{"formula": "gallium zinc oxide (amorphous, 1 Ga per 2 Zn)", "case": "O atom (bonded to 4 Zn; 3.81 Å from the defect) at an O vacancy holding two H (charge +2; as one H on metal and a hydroxyl; the missing O was bonded to 4 Zn; nearest metals Zn at 1.8 Å, Zn at 1.9 Å, Zn at 2.1 Å, Zn at 2.4 Å and Zn at 3.4 Å)", "xc": "HSE06 on r2SCAN geometries", "remark": "such values missed their lab check; a learned potential made the glass", "C_Q (e²qQ/h) of ¹⁷O [MHz]": -1.26}
{"formula": "ZnF2 (101)", "case": "reaction Zn(hfac)* + F* + Hhfac(g) → Zn(hfac)2* + HF(g) at a top Zn atom (originally bonded to 5 F), cell area 1.32 nm²", "xc": "r2SCAN+rVV10", "remark": "not checked against measurements; a state may be metastable", "ΔE_uptake of the ligand [eV]": -0.36}
{"formula": "4H-CSi", "case": "Ga replacing Si paired with an interstitial F atom, 4H polytype, charge -1, spin 1/2, on the hexagonal site of Si, about C1 symmetry, nucleus: Si with 4 C at 1.83 to 1.89 Å, 1.83 Å from the atom with the most spin, mean of 2 alike", "xc": "DD-PBE0 on HSE06 geometries", "remark": "this charge is never the stable one", "spin-up minus spin-down electron count in the atom's Voronoi cell [electrons]": 0.012}
{"formula": "hydroxylated α-cristobalite SiO2(101) (single silanols, 4.9 OH/nm²)", "case": "gain peak (mostly the O-H stretch of hydrogen-bonded OH bonded to Hf) in the infrared difference spectrum (after less before, reacting groups only, field normal to the surface, 20 cm-1 line width) of the step O-Hf(C5H5)2Cl* + H2O → O-Hf(C5H5)2(OH)* + HCl (earlier: HfCp2Cl2 binds at O-H and loses Cl as HCl), simulation cell of 1.6 nm²", "xc": "r2SCAN+rVV10", "remark": "such values missed their lab check in r2SCAN+rVV10; the product may have lower forms", "wave number (harmonic) [1/cm]": 3704}
{"formula": "gas-phase dissociative electron attachment e⁻ + GaMe2(iBu) → GaMe(iBu) + CH3⁻", "xc": "CCSD(T)//ωB97X-D3(BJ)", "remark": "not checked against measurements", "Eth (thermochemical, 0 K) [eV]": 3.21}
{"formula": "gaseous Se(iPr)Cl", "case": "name: chloro(isopropyl)selenium", "xc": "binary-encounter-Bethe (BEB) theory on G0W0 levels//ωB97X-D3(BJ)", "remark": "not checked against measurements", "electron kinetic energy at the ionisation cross-section peak (E_peak) [eV]": 67}
{"formula": "indium gallium oxide (amorphous, 1 In per 5 Ga)", "case": "O atom (bonded to 1 In and 2 Ga; 3.43 Å from the defect) at interstitial H (charge -1; as H on metal; nearest metals In at 1.8 Å, In at 2.0 Å, Ga at 2.8 Å, Ga at 2.8 Å and In at 3.2 Å)", "xc": "LAK on r2SCAN geometries", "remark": "such values missed their lab check; a learned potential made the glass; usually not the lowest form at this charge; includes a lasting rearrangement of the glass; the sign means little, as η is near 1", "C_Q (e²qQ/h) of ¹⁷O [MHz]": -4.69}
{"formula": "Ge dangling bond with three Ge back-bonds in the near-interface region of Ge(001) covered by Al2O3", "case": "0.7 Å into the Ge from interface 1, the upper (001) face of Ge against Al2O3, total charge 0, reaction: Ge-H + H2O → Ge-OH + H2", "xc": "RPBE", "remark": "one path at one site in one model; an end point may not be fully relaxed; the path dips below its start; not checked against measurements", "energy change of the reaction (products minus reactants) [eV]": 0.16}
{"formula": "ZnTe (F-43m) with As on 3.12% of the Te sites (5.6×10²⁰ cm⁻³)", "case": "periodic array of neutral dopants, at the undoped r2SCAN+rVV10 lattice, no spin-orbit coupling", "xc": "LAK on r2SCAN geometries", "remark": "not checked against measurements", "energy of the L-point electron valley measured from the conduction-band edge, without doping [eV]": 0.255, "change in L-valley energy upon doping, measured from the conduction band edge [eV]": 0.022}
{"formula": "a-ZrO2/a-Al2O3 stack", "case": "O atom (bonded to 3 Zr at 2.04 to 2.21 Å; 2.0 Å from the defect's centre; 1.0 Å into the amorphous ZrO2 from the interface) at an O vacancy (charge +1; spin moment 1 μB; 1.8 Å into the amorphous ZrO2 from the interface) in a stack", "xc": "HSE06", "remark": "one small model of the interface", "IAO atomic charge of oxygen in the electronic ground state [e]": -0.79}
{"formula": "N vacancy in the near-interface region of Si3N4 on polar-face Al0.25Ga0.75N", "case": "3.9 Å into Al0.25Ga0.75N from its metal-face (0001) plane, which forms interface 1 with Si3N4", "xc": "HISS", "remark": "one site in one model; the same calculation in HSE06 missed its lab check", "Fermi level position above the Al0.25Ga0.75N VBM where the stable charge state changes between +3 and +1 [eV]": 1.06, "Fermi level position above the Al0.25Ga0.75N VBM where the stable charge state changes between +1 and 0 [eV]": 3.55, "Fermi level position above the Al0.25Ga0.75N VBM where the stable charge state changes between 0 and -1 [eV]": 3.84}
{"formula": "Ni2Si", "sg": "Pnma", "case": "B diffusing interstitially, highest saddle point for diffusion in the (100) plane, B coordinated by 4 Ni and 2 Si", "xc": "r2SCAN", "lower local-mode energy ħω_⊥ of boron transverse to the path (frozen host) [meV]": 72, "upper local-mode energy ħω_⊥ of boron transverse to the path (frozen host) [meV]": 109}
{"formula": "Ta(110) with 3.3 F/nm² on the terrace", "case": "etch step *TaOF + *F → TaOF2(g) (the Ta is an adatom, and takes F from the terrace), cell area 1.23 nm²", "xc": "r2SCAN+rVV10", "remark": "not checked against measurements", "energy of reaction forming the adsorbed product, lowest-energy structure found [eV]": 0.35}
{"formula": "HfO4Zr", "sg": "Pc", "case": "Sr replacing Hf paired with W replacing Hf, polar orthorhombic phase, Hf and Zr in alternate (001) planes, charge +1, spin 1/2, about C1 symmetry, nucleus: Zr with 7 O at 2.02 to 2.33 Å, 2.1 Å from the atom with the most spin", "xc": "PBEsol on HSE06 geometries", "remark": "this charge is never the stable one; the isotropic part is numerically unsure by about 3 MHz; the isotropic part lacks core polarization", "⁹¹Zr isotropic hyperfine coupling constant [MHz]": 11.0}
{"formula": "Al2Pt", "sg": "Fm-3m", "case": "Mn replacing Al", "xc": "PBEsol on r2SCAN geometries", "remark": "not checked against measurements", "dissolution energy of Mn with elemental bulk Mn and Al as reference states [eV]": 1.61}
{"formula": "C-on-O substitutional defect near the amorphous HfO2/amorphous InGa3Zn2O8 heterointerface", "case": "z = 0.1 Å into amorphous HfO2, with z = 0 at interface 1", "xc": "HSE06", "remark": "one site in one model; a metastable level; includes a wider rearrangement of the stack; its depth differs with its charge; this method missed its lab check", "(+3/+2) charge transition level above the a-InGa3Zn2O8 VBM [eV]": 2.49}
{"formula": "GaP", "case": "Cu replacing Ga, charge -1, spin 1/2, about C1 symmetry, nucleus: P with 4 Ga at 2.36 to 2.38 Å, 5.89 Å from the atom with the most spin, mean of 2 alike", "xc": "HSE06", "remark": "the isotropic part lacks core polarization", "³¹P isotropic hyperfine interaction a_iso [MHz]": 23.6, "b(³¹P) (A∥ = a + 2b) [MHz]": 10.1}
{"formula": "amorphous oxide with a metal composition of In:Ga:Zn = 1:4:1", "case": "O atom (bonded to 1 In and 2 Ga; 2.71 Å from the defect) at interstitial H (charge -1; as H on metal; nearest metals In at 1.8 Å, In at 3.0 Å, Ga at 3.1 Å, Ga at 3.2 Å and Ga at 3.2 Å)", "xc": "r2SCAN", "remark": "not checked against measurements; a learned potential made the glass; usually not the lowest form at this charge; includes a lasting rearrangement of the glass; without the cell's charged background, about 0.2 eV higher per unit of positive charge; with the core hole its sign may differ", "O 1s binding energy shift without final-state effects, relative to the O average in the defect-free film [eV]": 0.39, "initial-state chemical shift of the O 1s XPS binding energy from the same atom's defect-free value [eV]": -0.07}
{"formula": "hexagonal La2O3", "sg": "P-3m1", "case": "C replacing O, spin state with total moment 1 μB for defect charge +1 and 2 μB for defect charge 0, metastable form of the defect at charge 0", "xc": "r2SCAN", "remark": "one charge is never the lowest (negative U); this method missed its lab check", "(+/0) level relative to the valence band maximum [eV]": 3.68, "(+/0) level's depth below the conduction band minimum [eV]": 0.54}
{"formula": "Si0.5Ge0.5(100)-(2×1), with one H on each dimer atom", "case": "band of the antisymmetric Si-C stretch of CH3 bonded to Si (mixed with the rock of CH3 bonded to Si; 2 modes per cell) at the reacting site after the step Si-H* + SiMe3(NMe2) → Si-SiMe3* + HNMe2, 1.2 nm² cell", "xc": "rev-vdW-DF2", "remark": "one random arrangement of the alloy; the product may have lower forms", "intensity-weighted harmonic frequency ΣI_iω_i/ΣI_i [1/cm]": 677}
{"formula": "RhH(PF3)4 on Rh(111) with 5.7 preadsorbed NH per nm²", "case": "A = 1.57 nm²", "xc": "rev-vdW-DF2", "remark": "an adsorbed state may be short-lived", "minimum Rh-Rh bond length between adsorbate and surface [angstrom]": 2.86, "nearest surface Rh distance from adsorbate P [angstrom]": 2.26, "nearest surface Rh distance from adsorbate F [angstrom]": 2.40, "nearest surface Rh distance from adsorbate H [angstrom]": 1.76, "largest Rh-P bond length inside the adsorbate [angstrom]": 2.45, "largest F-P bond length inside the adsorbate [angstrom]": 1.70}
{"formula": "Al", "sg": "Fm-3m", "case": "Ir on a lattice site", "xc": "PBEsol on r2SCAN geometries", "remark": "not checked against measurements", "solution energy of Ir relative to bulk Ir [eV]": -1.79}
{"formula": "CW2", "sg": "P-31m", "case": "vacancy-mediated Au diffusion, W-site substitutional–vacancy pair, vacancy also on the W site", "xc": "r2SCAN", "net Bader charge of the Au atom in the transition state [e]": -0.47, "μ(Au) at the transition state [μ_B]": 0, "saddle-point relaxation volume [Å3]": -0.2, "shortest Au–C separation in the transition-state geometry [angstrom]": 2.31, "shortest Au–W separation in the transition-state geometry [angstrom]": 2.67}
{"formula": "GaMe3 adsorbed on hydroxylated tetragonal SrTiO3(001), SrO-ended, with 3.3 OH that bridge two Sr and 3.3 lattice OH per nm²", "case": "non-dissociative adsorption, θ = 0.83 nm⁻²", "xc": "ωB97M-V//r2SCAN+rVV10", "remark": "not checked against measurements; the real surface's reconstruction is left out; the surface is metastable, as it has a lower form; a bond of the surface opens", "adsorption energy, negative when adsorption is favourable [eV]": -1.81}